Calculated properties

We ran hybrid DFT (HSE06) on LuInO3 (space group Ibca) and found that its calculated bandgap energy is 3.6 eV. When Cu2P7 (space group No. 12) is calculated with hybrid DFT (HSE06), the calculated bandgap energy is 1.3 eV. We ran hybrid DFT (HSE06) on AlO4Ru (space group No. 14) and found that its calculated bandgap energy is 1.8 eV. When GeLiO5Ta (space group No. 15) is calculated with DFT (r2SCAN), the calculated bandgap energy is 4.4 eV. We ran r²SCANh on Cr11Si24V (space group No. 22) and found that its calculated bandgap energy is 0.3 eV. We ran hybrid DFT (HSE06) on Al3O7SmSr (space group No. 35) (remark: 4f levels left out) and found that its calculated bandgap energy is 6.0 eV. We ran r²SCANh on Ba2O8Sn3 (space group No. 12) and found that its calculated bandgap energy is 3.7 eV. We ran hybrid DFT (HSE06) on I3Pm (space group No. 194) (remark: 4f levels left out) and found that its calculated bandgap energy is 2.5 eV.